Simulation summary

| formula | space group | functional | remark | result |
|---|---|---|---|---|
| Li2Ba2SbBi | P-6m2 | LDA | - | hole mass (harmonic mean over directions) 0.181 m_e |
| NaAlP2Se6 | C2 | LDA | - | hole mass (harmonic mean over directions) 1.138 m_e |
| Rb2Ag2CdHgSe4 | C222 | GGA-PBEsol | - | hole mass (harmonic mean over directions) 1.438 m_e; shear modulus (Hill average) 11.52 GPa; Young's modulus (Hill average) 30.43 GPa; highest zone-centre vibration of the computed cell 166.8 cm⁻¹; energy of mixing from RbAgHgSe2 and RbAgCdSe2 in the I-4m2 structure 0.851 meV/atom; Poisson's ratio (Hill average) 0.321 |
| Rb3KC4O4 | Amm2 | WC | doubtful | hole mass (harmonic mean over directions) 2.757 m_e |